Calculated properties

We ran SevenNet-l3i5+D3(BJ) (machine-learned potential) on K2NiF4-type potassium tetrafluoromanganate(II) ((001) biaxial strain, ε = -0.5%) and found that its volume is 17 A^3/atom. We ran DFT-PBEsol on ordered GaAs0.75P0.25 [Cm, No. 8] ((001) biaxial strain, ε = -2%) and found that its volume is 21 A^3/atom. We ran GFN1-xTB (tight binding) on ordered Ga0.5Al0.5P [Pmc21, No. 26] (+2.4% [001] uniaxial strain) and found that its volume is 22 A^3/atom. We ran DFT-PBEsol on ordered Zr0.5Ti0.5H2 [C2/m, No. 12] ((001) biaxial strain, ε = -3%) and found that its volume is 8 A^3/atom.